DFT results

LaIn3O6 (R-3)
functional: DFT-HSE06
formation enthalpy: -2.1 eV/atom

orthorhombic Rb2Hg3S4 (Ibam)
functional: r²SCAN+rVV10
formation enthalpy: -0.7 eV/atom

trigonal LaNiAsH (P3m1)
functional: DFT-r2SCAN
formation enthalpy: -1.0 eV/atom

rhombohedral Hg9(BO3)2 (R-3)
functional: DFT-PBEsol
formation enthalpy: -0.8 eV/atom

orthorhombic NbBr2F2 (Immm)
functional: r²SCAN+rVV10
formation enthalpy: -2.2 eV/atom

trigonal TiNb16Cu (P-31m)
functional: DFT-r2SCAN
formation enthalpy: 0.0 eV/atom

trigonal SrZn2N2 (P-3m1)
functional: DFT-HSE06
formation enthalpy: -0.3 eV/atom

Cs4CaF6 (R-3)
functional: DFT-r2SCAN
formation enthalpy: -3.2 eV/atom

orthorhombic Pb3O4
functional: r²SCAN+rVV10
formation enthalpy: -1.2 eV/atom
experiment: Pb3O4 (P42/mbc): formation enthalpy = -718 kJ/mol (298 K)

cubic Li2AgSi (F-43m)
functional: DFT-r2SCAN
formation enthalpy: -0.2 eV/atom

chalcopyrite BeCN2 (I-42d)
functional: DFT-r2SCAN
formation enthalpy: -0.5 eV/atom

monoclinic Ca2AcCu3O6 (C2/m)
functional: r²SCAN+rVV10
formation enthalpy: -2.2 eV/atom

rhombohedral Li2BiCuCl6 (R3)
functional: r²SCAN+rVV10
formation enthalpy: -1.4 eV/atom

monoclinic InSb2S4Cl (C2/m)
functional: r²SCAN+rVV10
formation enthalpy: -0.6 eV/atom

rhombohedral Bi2CdSnO6 (R3)
functional: DFT-HSE06
formation enthalpy: -1.2 eV/atom

tetragonal ThTe4 (P4/nmm)
functional: rev-vdW-DF2
formation enthalpy: -0.7 eV/atom

tetragonal ThAs2 (P4/nmm)
functional: DFT (LDA)
formation enthalpy: -1.1 eV/atom

tetragonal Be2B3P7O24 (P-4)
functional: r²SCAN+rVV10
formation enthalpy: -2.5 eV/atom

trigonal NiSi4 (P3m1)
functional: DFT-r2SCAN
formation enthalpy: -0.1 eV/atom

tetragonal MgPd4Al2Si (P4/mmm)
functional: DFT-r2SCAN
formation enthalpy: -0.7 eV/atom

BaPd2SbAs (I4mm)
functional: r²SCAN+rVV10
formation enthalpy: -0.8 eV/atom

monoclinic YCuTe2 (P21/m)
functional: r²SCAN+rVV10
formation enthalpy: -1.0 eV/atom

rhombohedral Rb2Tl2BaV2O8 (R-3m)
functional: r²SCAN+rVV10
formation enthalpy: -2.3 eV/atom

monoclinic Li2Ba2MoO6 (C2/m), NSP calculation
functional: DFT-r2SCAN
formation enthalpy: -2.6 eV/atom

hexagonal Ti2SnB2 (P-6m2)
functional: DFT-PBEsol
formation enthalpy: -0.9 eV/atom

monoclinic In4N2S3 (C2/m)
functional: r²SCAN+rVV10
formation enthalpy: -0.4 eV/atom

tetragonal RaBaZnN2 (P4/nmm)
functional: r²SCAN+rVV10
formation enthalpy: -0.6 eV/atom

Hf3Rh3Ge2As (P-62m)
functional: DFT-r2SCAN
formation enthalpy: -0.9 eV/atom

monoclinic AlWO4 (C2/m)
functional: DFT-HSE06
formation enthalpy: -2.5 eV/atom

MgMnI6 (R3)
functional: r²SCAN+rVV10
formation enthalpy: -0.7 eV/atom

tetragonal ZrAsSe (P4/nmm)
functional: DFT-r2SCAN
formation enthalpy: -1.2 eV/atom

trigonal SrSnS2 (P31)
functional: r²SCAN+rVV10
formation enthalpy: -1.5 eV/atom